Simulation summary

the reaction Ru(Me-amd)2(CO)2(g) + 2 N2H4(g) → Ru(s) + 8 HCN(g) + 2 CO(g) + 9 H2(g) (Me-amd: N,N'-dimethylacetamidinate) was studied in optB88-vdW//rev-vdW-DF2 (remark: this method missed its lab check, putting depositions too far uphill), where its ZPE-uncorrected reaction energy (electronic energies only) equals 13.59 eV, its ΔG_rxn (200 °C, each gas at 1 bar) equals 0.36 eV, its ΔG_rxn (300 °C, each gas at 1 bar) equals -1.85 eV and its ΔG_rxn (400 °C, each gas at 1 bar) equals -4.07 eV. Within optB88-vdW//rev-vdW-DF2, the reaction MoCp(CO)2(NO)(g) + 3/2 N2H4(g) → Mo(s) + 4 HCN(g) + 3 CO(g) + 7/2 H2(g) (remark: this method missed its lab check, putting depositions too far uphill) is found to have a ZPE-uncorrected reaction energy (electronic energies only) of 6.04 eV, a ΔG_rxn (200 °C, each gas at 1 bar) of -0.68 eV, a ΔG_rxn (300 °C, each gas at 1 bar) of -1.83 eV and a ΔG_rxn (400 °C, each gas at 1 bar) of -2.99 eV. Within RPBE//rev-vdW-DF2, the reaction Rh(cod)Cp(g) + 13 NH3(g) → Rh(s) + 13 HCN(g) + 43/2 H2(g) (cod: 1,5-cyclooctadiene) (remark: this method missed its lab check, putting depositions too far uphill) is found to have a ZPE-uncorrected reaction energy (electronic energies only) of 25.77 eV, a ΔG_rxn (200 °C, each gas at 1 bar) of 7.43 eV, a ΔG_rxn (300 °C, each gas at 1 bar) of 4.64 eV and a ΔG_rxn (400 °C, each gas at 1 bar) of 1.80 eV.